Crystal; Space group; System; Theory; Remark; Result
TiGa4O8; C2/m, no. 12; substitutional Ce on the Ga site, site 4i at 0.24 0 0.64; HSE06; further charges may be stable; "(0/+) thermodynamic transition level above the valence band edge 3.44 eV; (0/+) thermodynamic transition level below the conduction band edge 0.82 eV"
ZnCd2Te2Se; Cmc21, no. 36; substitutional N on the Te site; HSE06; -; "(-/0) thermodynamic transition level above the valence band edge 0.06 eV; (-/0) thermodynamic transition level below the conduction band edge 1.69 eV"
ZnLaSbO; P4/nmm, no. 129; substitutional F on the O site; r2SCAN with HSE06 band edges; further charges may be stable; "(0/+) thermodynamic transition level above the valence band edge 0.58 eV; (0/+) thermodynamic transition level below the conduction band edge 0.00 eV"
monoclinic HfO2; P21/c; Lu on Hf's site next to N on O's site; r²SCAN; "the host may rearrange around Lu_Hf–N_O(+4); the host may rearrange around Lu_Hf–N_O(+3)"; (3+/4+) thermodynamic transition level above the valence band edge -0.02 eV